[SevenNet-l3i5 (machine-learned potential)] orthorhombic CuNi3Rh6Ru6 [Fmm2]: G_H = 64.84 GPa, Young's modulus (Voigt–Reuss–Hill average) = 179.3 GPa, Hill-averaged Poisson ratio = 0.383, v_L (polycrystal) = 5.496 km s⁻¹, S-wave velocity of the polycrystalline material = 2.394 km s⁻¹, Debye temperature from elastic constants = 338.7 K
[Stillinger-Weber (force field)] monoclinic Hg3S2Se4Zn3 [Cm]: G_H = 26.06 GPa, Young's modulus (Voigt–Reuss–Hill average) = 69.18 GPa, Hill-averaged Poisson ratio = 0.327, v_L (polycrystal) = 3.897 km s⁻¹, S-wave velocity of the polycrystalline material = 1.975 km s⁻¹, Debye temperature from elastic constants = 227.2 K
[PET-OMat-S (machine-learned potential)] tetragonal Mg5Sn3 [P4/mmm]: G_H = 12.68 GPa, Young's modulus (Voigt–Reuss–Hill average) = 34.55 GPa, single-crystal elastic constant C11 = 81.61 GPa, single-crystal elastic constant C12 = 25.96 GPa, single-crystal elastic constant C13 = 28.48 GPa, single-crystal elastic constant C33 = 54.18 GPa
[MACE-MPA-0 (machine-learned potential)] monoclinic Co7Ti3 [C2/m]: G_H = 65.46 GPa, Young's modulus (Voigt–Reuss–Hill average) = 175.8 GPa, Hill-averaged Poisson ratio = 0.343, v_L (polycrystal) = 5.963 km s⁻¹, S-wave velocity of the polycrystalline material = 2.916 km s⁻¹, Debye temperature from elastic constants = 426.0 K
[PET-OMat-S+D3(BJ) (machine-learned potential)] tetragonal As4CdGa2Si [I-42m]: G_H = 33.71 GPa, Young's modulus (Voigt–Reuss–Hill average) = 86.21 GPa, single-crystal elastic constant C11 = 97.42 GPa, single-crystal elastic constant C12 = 50.03 GPa, single-crystal elastic constant C13 = 50.10 GPa, single-crystal elastic constant C33 = 89.61 GPa
[MACE-MPA-0 (machine-learned potential)] tetragonal NbRh5V4 [P4/mmm]: G_H = 89.75 GPa, Young's modulus (Voigt–Reuss–Hill average) = 236.8 GPa, single-crystal elastic constant C11 = 376.4 GPa, single-crystal elastic constant C12 = 93.35 GPa, single-crystal elastic constant C13 = 165.6 GPa, single-crystal elastic constant C33 = 368.2 GPa
[MACE-MPA-0 (machine-learned potential)] trigonal K6OSe2 [P-3m1]: G_H = 12.04 GPa, Young's modulus (Voigt–Reuss–Hill average) = 29.81 GPa, single-crystal elastic constant C11 = 34.08 GPa, single-crystal elastic constant C12 = 8.32 GPa, single-crystal elastic constant C13 = 13.32 GPa, single-crystal elastic constant C33 = 32.31 GPa
[PET-OMat-S (machine-learned potential)] monoclinic Ag2BiGaSe4 [C2/m]: G_H = 22.33 GPa, Young's modulus (Voigt–Reuss–Hill average) = 59.52 GPa, Hill-averaged Poisson ratio = 0.333, v_L (polycrystal) = 3.487 km s⁻¹, S-wave velocity of the polycrystalline material = 1.745 km s⁻¹, Debye temperature from elastic constants = 205.1 K
[PET-OMat-S (machine-learned potential)] Hf4AuC2As [P-6m2]: G_H = 77.96 GPa, Young's modulus (Voigt–Reuss–Hill average) = 201.7 GPa, single-crystal elastic constant C11 = 255.6 GPa, single-crystal elastic constant C12 = 98.07 GPa, single-crystal elastic constant C13 = 121.9 GPa, single-crystal elastic constant C33 = 277.7 GPa
[PET-MAD-S 1.6 (machine-learned potential)] orthorhombic AlB4P3Sb2 [Imm2]: G_H = 82.58 GPa, Young's modulus (Voigt–Reuss–Hill average) = 202.1 GPa, Hill-averaged Poisson ratio = 0.224, Vickers hardness (empirical model) = 12.47 GPa, v_L (polycrystal) = 7.331 km s⁻¹, S-wave velocity of the polycrystalline material = 4.373 km s⁻¹
[SevenNet-0+D3(BJ) (machine-learned potential)] trigonal F6Rb2Re [P-3m1]: G_H = 10.01 GPa, Young's modulus (Voigt–Reuss–Hill average) = 26.64 GPa, single-crystal elastic constant C11 = 43.49 GPa, single-crystal elastic constant C12 = 20.03 GPa, single-crystal elastic constant C13 = 18.12 GPa, single-crystal elastic constant C33 = 36.49 GPa
[MACE-MPA-0 (machine-learned potential)] trigonal CGe8Si3 [P3m1]: G_H = 40.21 GPa, Young's modulus (Voigt–Reuss–Hill average) = 102.4 GPa, single-crystal elastic constant C11 = 128.4 GPa, single-crystal elastic constant C12 = 52.10 GPa, single-crystal elastic constant C13 = 39.67 GPa, single-crystal elastic constant C33 = 159.9 GPa
[rigid-ion Morse (force field)] tetragonal GeO7Sr3Ti [I4mm]: G_H = 69.83 GPa, Young's modulus (Voigt–Reuss–Hill average) = 180.1 GPa, single-crystal elastic constant C11 = 217.4 GPa, single-crystal elastic constant C12 = 100.8 GPa, single-crystal elastic constant C13 = 105.3 GPa, single-crystal elastic constant C33 = 225.1 GPa
[r2SCAN meta-GGA] monoclinic FePS [P21/c]: G_H = 150.6 GPa, Young's modulus (Voigt–Reuss–Hill average) = 348.8 GPa, Hill-averaged Poisson ratio = 0.158, v_L (polycrystal) = 8.563 km s⁻¹, S-wave velocity of the polycrystalline material = 5.456 km s⁻¹
[MACE-MPA-0 (machine-learned potential)] orthorhombic Ag5Mn [Cmmm]: G_H = 28.23 GPa, Young's modulus (Voigt–Reuss–Hill average) = 76.36 GPa, Hill-averaged Poisson ratio = 0.352, v_L (polycrystal) = 3.642 km s⁻¹, S-wave velocity of the polycrystalline material = 1.739 km s⁻¹, Debye temperature from elastic constants = 223.8 K
[PET-OMat-S (machine-learned potential)] Co3NiS6 [R-3]: G_H = 42.91 GPa, Young's modulus (Voigt–Reuss–Hill average) = 109.3 GPa, single-crystal elastic constant C11 = 173.3 GPa, single-crystal elastic constant C12 = 63.87 GPa, single-crystal elastic constant C13 = 49.03 GPa, single-crystal elastic constant C33 = 93.13 GPa
[EAM (force field)] cubic MgNi4Zr [F-43m]: G_H = 57.67 GPa, Young's modulus (Voigt–Reuss–Hill average) = 152.6 GPa, single-crystal elastic constant C11 = 201.8 GPa, single-crystal elastic constant C12 = 115.2 GPa, single-crystal elastic constant C44 = 69.82 GPa, Hill-averaged Poisson ratio = 0.323
[PET-OMAD-S (machine-learned potential)] tetragonal Ir2Rh2Sc3Zr [P4mm]: G_H = 39.44 GPa, Young's modulus (Voigt–Reuss–Hill average) = 109.0 GPa, single-crystal elastic constant C11 = 172.9 GPa, single-crystal elastic constant C12 = 145.1 GPa, single-crystal elastic constant C13 = 141.7 GPa, single-crystal elastic constant C33 = 186.7 GPa
[r2SCAN meta-GGA] rhombohedral LaO6Sr2Ta [R-3], on the lattice of Ba2LaTaO6: G_H = 51.19 GPa, Young's modulus (Voigt–Reuss–Hill average) = 131.0 GPa, single-crystal elastic constant C11 = 183.7 GPa, single-crystal elastic constant C12 = 74.98 GPa, single-crystal elastic constant C13 = 51.68 GPa
[DFT (PBEsol)] tetragonal BiOSe [I4/mmm]: G_H = 19.92 GPa, Young's modulus (Voigt–Reuss–Hill average) = 55.06 GPa, single-crystal elastic constant C11 = 131.6 GPa, single-crystal elastic constant C12 = 78.67 GPa, single-crystal elastic constant C13 = 43.30 GPa
[SevenNet-0 (machine-learned potential)] Ti5Pb3 [P63/mcm]: G_H = 19.63 GPa, Young's modulus (Voigt–Reuss–Hill average) = 54.25 GPa, single-crystal elastic constant C11 = 130.7 GPa, single-crystal elastic constant C12 = 92.18 GPa, single-crystal elastic constant C13 = 38.22 GPa, single-crystal elastic constant C33 = 110.8 GPa
[SevenNet-l3i5 (machine-learned potential)] hexagonal Al3Rh [P63/mmc]: G_H = 18.62 GPa, Young's modulus (Voigt–Reuss–Hill average) = 53.35 GPa, single-crystal elastic constant C11 = 182.4 GPa, single-crystal elastic constant C12 = 155.8 GPa, single-crystal elastic constant C13 = 81.72 GPa, single-crystal elastic constant C33 = 198.0 GPa
[MACE-MPA-0 (machine-learned potential)] hexagonal Cu3IrNb2 [P63/mmc]: G_H = 55.11 GPa, Young's modulus (Voigt–Reuss–Hill average) = 151.2 GPa, single-crystal elastic constant C11 = 275.3 GPa, single-crystal elastic constant C12 = 174.6 GPa, single-crystal elastic constant C13 = 149.2 GPa, single-crystal elastic constant C33 = 281.6 GPa
[PET-OMat-S (machine-learned potential)] VCrIr10 [Imm2]: G_H = 158.3 GPa, Young's modulus (Voigt–Reuss–Hill average) = 409.1 GPa, Hill-averaged Poisson ratio = 0.292, v_L (polycrystal) = 5.220 km s⁻¹, S-wave velocity of the polycrystalline material = 2.827 km s⁻¹, Debye temperature from elastic constants = 388.3 K